According to HISS, Te substituting for Sb in MgAgSb (I-4c2) (1 in 8) has a density of states within about 0.4 eV of the Fermi level of 0.132 states/eV per atom. At the mBEEF level, the (110) surface of VNi2Zn (P4/mmm) (9.0 Å film) (remark: doubtful: it includes the strain energy of another functional's geometry) shows a surface energy of 2.2 J/m2. According to GGA-PBEsol, the (110) surface of RbCuC2 (P4/mmm) (9.5 Å film) has an ionization energy of 4.4 eV. According to HSE06+D3(BJ), In4Se3S (R3m) has a computed widest gap near the Fermi level of 1.248 eV and a computed gap between filled and empty levels of 1.248 eV. According to r2SCAN meta-GGA, Y4GaTeSe2 (P2/m, No. 10) has a density of states within about 0.4 eV of the Fermi level of 0.350 states/eV per atom. At the GGA-PBEsol level, LiAg3Bi4Zr2O8Se4 (C222, No. 21) (remark: doubtful) shows a hole mass (harmonic mean over directions) of 0.559 m_e. According to PBEsol+D3(BJ), the (100) face of theta-aluminum(III) oxide (11.5 Å thick layer) (remark: doubtful: it includes the strain energy of another functional's geometry) has a surface energy of 1.1 J/m2. Experiment gives Al2O3 (phase not stated) a mean surface energy of 0.905 J/m² (face). At the HSE06 hybrid DFT level, La5Ge2Sb (Fmmm, No. 69) shows a density of states within about 0.4 eV of the Fermi level of 0.978 states/eV per atom. At the r2SCAN+D3(BJ) level, Bi at the Te position (Bi_Te) in Mg2TeCl2 (R-3m, No. 166) (1 out of 7) (remark: doubtful: the moment doesn't fit the electron count, so bands are partly filled on this k-mesh) shows a computed widest gap near the Fermi level of 1.175 eV and a computed gap between filled and empty levels of 0.000 eV. According to MACE-MPA-0 (machine-learned potential), Ba5Ag (P4/mmm, No. 123) has a formation energy of -0.1 eV/atom. At the r2SCAN meta-GGA level, Ag5Au3Sn (Imm2, No. 44) shows a formation energy of 0.0 eV/atom. According to r2SCAN meta-GGA, the (11-20) surface of PdAgSn2 (P-3m1) (10.4 Å film) has a surface energy of 0.9 J/m2. According to SOGGA, Ti5V3C2N2 (Cm, No. 8) (remark: doubtful: it includes the strain energy of another functional's geometry) has a formation energy of -1.0 eV/atom. At the N12-SX level, neutral antisite Ta on the Nb sublattice (Ta_Nb) in TaNbO5 (C2, No. 5) (28 atoms/cell) shows a computed widest gap near the Fermi level of 4.585 eV and a computed gap between filled and empty levels of 4.585 eV. According to PET-OMat-S (machine-learned potential), neutral antisite Sr on the La sublattice (Sr_La) in SrLaPt2P2 (P-3m1, No. 164) (24-atom cell, μi = μi(pure element)) has a formation energy of 1.1 eV. According to DFT-LDA, a two-dimensional (2D) nanosheet of CdCl2-type cobaltous chloride (2 monolayers) has a largest spin moment on one atom of 2.380 μB. According to MS-PBEl, V12GaCoRh2 (Fm-3, No. 202) has a density of states within about 0.4 eV of the Fermi level of 1.019 states/eV per atom. According to PET-MAD-S 1.6 (machine-learned potential), the (110) surface of Fr2Te3 (Cmc21) (13.9 Å film) has a surface energy of 0.2 J/m2. According to r2SCAN+rVV10, a neutral Cu vacancy defect (v_Cu) in Ba3RuCu2O9 (P-3m1, No. 164) (30-atom cell, μi = μi(pure element)) (remark: doubtful: the cells may be in different spin or electronic states, so their differences needn't come from the stated change) has a formation energy of 3.3 eV. According to GGA-PBEsol, the (11-20) face of MgY2S3 (P-3m1, No. 164) (7.6 Å thick layer) has a density of states within about 0.2 eV of the Fermi level of 0.426 states/eV per atom. According to r2SCAN meta-GGA, the (10-10) surface of CuIn6Sb2 (P-62m) (6.8 Å film) has a mean distance to the nearest neighbour of 2.901 Å, a distance between the film's outermost nuclei of 4.803 Å and a shortest distance between two atoms of 2.851 Å. At the r2SCAN meta-GGA level, the (11-20) surface of V4ZnAlC2 (P-6m2) (4.3 Å film) shows a surface energy of 2.7 J/m2. According to PET-OMat-S (machine-learned potential), BeZnTeS (Cm, No. 8) has a shear modulus (Hill average) of 33.83 GPa, a Young's modulus (Hill average) of 85.25 GPa, a highest zone-centre vibration of the computed cell of 504.8 cm⁻¹, an energy of mixing from BeZnTe2 and BeZnS2 in the R3m structure of 62.41 meV/atom, a Poisson's ratio (Hill average) of 0.260 and a longitudinal speed of sound in a polycrystal of 4.792 km/s. According to HSE06+D3(BJ), Br substituting for S (site 6 of 10) in ZrTi2Sn2S10 (P3m1) (1 in 30) (remark: doubtful) has a computed widest gap near the Fermi level of 0.966 eV, a net spin moment of the cell of 0.500 μB and a largest spin moment on one atom of 0.055 μB. At the PET-OMat-S (machine-learned potential) level, Ta3V3FeIr (R3) shows a formation energy of -0.3 eV/atom. At the r2SCAN meta-GGA level, neutral antisite Nb on the Ta sublattice (Nb_Ta) (site 2 of 3) in Ta6NbWC8 (Immm, No. 71) (32-atom cell, μi = μi(pure element)) (remark: doubtful) shows a formation energy of 0.0 eV. At the HSE06 hybrid DFT level, InAl3P4 (P-4m2, No. 115) shows a computed widest gap near the Fermi level of 2.226 eV and a computed gap between filled and empty levels of 2.226 eV. At the HISS level, TiClI2 (Ama2, No. 40) shows a largest spin moment on one atom of 0.907 μB. According to GGA-PBEsol, the (001) surface of Cs2HgF4 (I4/mmm) (7.1 Å film) has an ionization energy of 4.9 eV. According to HSE06 hybrid DFT, a neutral Cu vacancy defect (v_Cu) in Cs2AgCuO4 (Amm2, No. 38) (32 atoms/cell) has a computed gap between filled and empty levels of 1.115 eV, a net spin moment of the cell of 3 μB and a largest spin moment on one atom of 0.736 μB. According to HSE06 hybrid DFT, F at the O position (F_O) in Sc2Ti2Sn2O (I4/mmm, No. 139) (1 out of 5) (remark: doubtful: the cells may differ in a second way, such as a distortion that only some of them made, so their differences needn't come from the stated change) has a density of states within about 0.4 eV of the Fermi level of 0.606 states/eV per atom. According to HSE06 hybrid DFT, the (010) face of Hf3Se (Cmcm, No. 63) (10.2 Å thick layer) has a work function of 3.7 eV.